Simulation summary

r²SCAN+rVV10 run on α-cristobalite SiO2(101) with 4.9 single silanols per nm², Sb atom (in C5H14OSbSeSi; bonded to O and Se, and to O of the surface) of the adsorbed product of the step O-Sb(OEt)2* + Se(SiMe3)2 → O-Sb(OEt)(Se(SiMe3))* + SiMe3(OEt) (earlier: Sb(OEt)3 binds at O-H and loses OEt as EtOH), coverage 0.61 per nm² (remark: the product may have lower forms) finished: Sb–O bond length = 1.98 Å, Sb–Se bond length = 2.54 Å, Sb–O bond length to the surface = 1.95 Å, height z (z = 0 at the top heavy atom of the adsorbate-free surface) = 1.4 Å